DFT results

amorphous Ga-Zn mixed oxide with a molar Ga-to-Zn ratio of 1:1, O atom (bonded to 2 Ga and 1 Zn; 2.99 Å from the defect) at an O vacancy holding two H (charge +2; as one H on metal and a hydroxyl; the missing O was bonded to 2 Ga and 1 Zn; nearest metals Ga at 1.7 Å, Ga at 1.9 Å, Zn at 2.3 Å, Zn at 2.7 Å and Ga at 3.4 Å) by r2SCAN (remark: such values missed their lab check; a learned potential made the glass) => ¹⁷O NMR quadrupolar coupling parameter C_Q 5.94 MHz, asymmetry parameter η of the electric field gradient tensor 0.68
amorphous In2O3 (a-In2O3), O atom (bonded to 4 In; 3.02 Å from the defect) at an O vacancy with one H 2.6 Å away (charge -1; as H on metal; the missing O was bonded to 4 In; the metals nearest to the vacant site are In at 1.8 Å, In at 2.1 Å, In at 2.3 Å, In at 3.0 Å and In at 3.9 Å) by HSE06 on r²SCAN geometries (remark: such values missed their lab check; a learned potential made the glass; it may ionize in a larger cell; metals trap two of the electrons, and in HSE06 such forms are almost never as stable as charge +1) => ¹⁷O NMR quadrupolar coupling parameter C_Q 5.69 MHz